Simulation summary

Compound, Symmetry, Case, Functional, Remark, Result
As3 Mg2 Sn2, R3m, (10-10)-plane biaxial strain: -3%, PBE, -, relative change in the (10-10) interplanar spacing 2.276 %
Cd2 Hg1 S3, Imm2, -, SevenNet-0 (machine-learned potential), -, bulk modulus B 49 GPa
Ge1 O6 Si1 Ti1, P2, -, HSE06, -, calculated E_g 6.05 eV
C1 Ge3 Sn4, P-43m, "+2.4% [111] uniaxial strain, lateral dimensions fixed", PBEsol, doubtful, DOS within ~0.2 eV of E_F 0.131 states/eV per atom